We ran optB88-vdW on the (100) surface of ScVSi2 (Pmn21) (3.6 Å film) (remark: doubtful: it includes the strain energy of another functional's geometry) and found that its surface energy σ is 1.78 J/m².

When the (0001) surface of D024 TiPd3 (P63/mmc) (11.3 Å film) is calculated with DFT (PBE), the surface energy σ is 1.48 J/m².

We ran PET-OMat-S (machine-learned potential) on the (0001) surface plane of beta-Si3N4 (P63/m) (7.3 Å thick film) and found that its surface energy σ is 2.72 J/m². In experiments on Si3N4 (phase not stated), the mean surface energy is 1.8 J/m² (clean powder surface).

When the (010) surface of MgCdZn2S4 (Cm) (5.9 Å film) is calculated with DFT (PBEsol), the surface energy σ is 0.49 J/m².

When the (100) surface plane of In4AlP2As3 (I-4m2) (4.2 Å thick film) is calculated with vdW-DF-cx (remark: doubtful: it includes the strain energy of another functional's geometry), the surface energy σ is 0.63 J/m².

When the (001) surface plane of InGaAlN3 (P21) (4.9 Å thick film) is calculated with DFT (r2SCAN) (remark: doubtful: it includes the strain energy of another functional's geometry), the surface energy σ is 2.18 J/m².

We ran DFT-LDA on the (11-20) surface of ScAlN2 (P-6m2) (7.0 Å film) and found that its surface energy σ is 1.64 J/m².

When the (110) surface plane of CdTe (9.3 Å thick film) is calculated with revPBE (remark: doubtful: it includes the strain energy of another functional's geometry), the surface energy σ is 0.11 J/m².

We ran DFT (PBEsol) on the (100) surface plane of FeBiI (Pmn21) (3.7 Å thick film) and found that its surface energy σ is 0.49 J/m².

When the (0001) surface plane of InGaO3 (R-3) (18.8 Å thick film) is calculated with DFT (PBEsol), the surface energy σ is 1.18 J/m².

When the (001) surface plane of MoOSe (P213) (11.1 Å thick film) is calculated with DFT (PBEsol) (remark: doubtful: the cells may differ in a second way, such as a distortion that only some of them made, so their differences needn't come from the stated change), the surface energy σ is 0.11 J/m².

We ran DFT (PBE) on the (110) surface plane of TaW2Mo2 (I4/mmm) (6.8 Å thick film) and found that its surface energy σ is 3.11 J/m².

When the (0001) surface plane of hcp Zn (10.2 Å thick film) is calculated with DFT (PBE), the surface energy σ is 0.30 J/m². When it is measured, the surface energy is 0.575 J/m² (hcp, single crystal, (0001) face, cleavage).

When the (001) surface of Pd4Se (P-421c) (11.3 Å film) is calculated with PET-OMat-S (machine-learned potential), the surface energy σ is 1.06 J/m².

We ran BLYP on the (010) surface of FeNiB2 (Amm2) (5.6 Å film) (remark: doubtful: it includes the strain energy of another functional's geometry) and found that its surface energy σ is 2.18 J/m².

When the (010) surface of YSc2N3 (Immm) (6.9 Å film) is calculated with DFT-LDA, the surface energy σ is 1.39 J/m².

When the (010) surface of TiAl2N3 (Pmmn) (4.1 Å film) is calculated with DFT (PBEsol), the surface energy σ is 1.63 J/m².

We ran DFT (PBEsol) on the (110) surface plane of CsI (Fm-3m) (13.5 Å thick film) and found that its surface energy σ is 0.15 J/m².

We ran DFT (PBE) on the (0001) surface plane of C40 TaGe2 (9.0 Å thick film) (remark: doubtful: it includes the strain energy of another functional's geometry) and found that its surface energy σ is 1.73 J/m².

When the (11-20) surface plane of WC-type TaN (4.4 Å thick film) is calculated with DFT-LDA (remark: doubtful: it includes the strain energy of another functional's geometry), the surface energy σ is 3.95 J/m².

We ran MACE-MPA-0 (machine-learned potential) on the (101) surface plane of ScMo2Ga4 (I4/mmm) (8.2 Å thick film) and found that its surface energy σ is 1.40 J/m².

When the (11-20) surface plane of CoZn (P-6m2) (3.8 Å thick film) is calculated with PET-OMat-S (machine-learned potential), the surface energy σ is 1.50 J/m².

We ran DFT (r2SCAN) on the (010) surface plane of Pd4Co2Si3 (Amm2) (20.6 Å thick film) (remark: doubtful: it includes the strain energy of another functional's geometry) and found that its surface energy σ is 1.95 J/m².

We ran DFT (PBEsol) on the (100) surface plane of TiNbO4 (Cmmm) (9.9 Å thick film) and found that its surface energy σ is 0.95 J/m².

We ran MACE-MPA-0 (machine-learned potential) on the (11-20) surface plane of CuPt-ordered In2AsSb (6.7 Å thick film) and found that its surface energy σ is 0.42 J/m².

When the (010) surface plane of Ta2O5 (Cmmm) (19.5 Å thick film) is calculated with DFT-LDA (remark: doubtful: it includes the strain energy of another functional's geometry), the surface energy σ is 0.94 J/m².

When the (100) surface plane of SrCa2F6 (I4/mmm) (7.8 Å thick film) is calculated with DFT-LDA (remark: doubtful: it includes the strain energy of another functional's geometry), the surface energy σ is 0.73 J/m².

We ran SCAN on the (11-20) surface of ScGaN2 (P3m1) (10.2 Å film) (remark: doubtful: it includes the strain energy of another functional's geometry) and found that its surface energy σ is 1.45 J/m².

When the (010) surface of Al4P3As (Cm) (9.8 Å film) is calculated with DFT (PBE) (remark: doubtful: it includes the strain energy of another functional's geometry), the surface energy σ is 0.87 J/m².

When the (110) surface of zinc-blende InP (F-43m) (8.4 Å film) is calculated with RPBE+D3(BJ) (remark: doubtful: it includes the strain energy of another functional's geometry), the surface energy σ is 0.96 J/m². In the lab, it shows a surface energy of 0.86 J/m² (single crystal, (110) face, indentation bend fracture).

When the (10-10) surface plane of WMoN2 (P-3m1) (7.3 Å thick film) is calculated with r2SCAN+D3(BJ), the surface energy σ is 2.68 J/m².

We ran RPBE on the (0001) surface plane of dhcp Au (4.8 Å thick film) (remark: doubtful: it includes the strain energy of another functional's geometry) and found that its surface energy σ is 0.31 J/m². In the lab, Au (fcc, Fm-3m) shows a mean surface energy of 1.4 J/m² (solid surface tension).